DFT results

WMoS3Se, neutral S-on-W antisite in a sheet, 36-atom cell
functional: DFT (PBEsol)
remark: doubtful
VBM depth below vacuum: 5.38 eV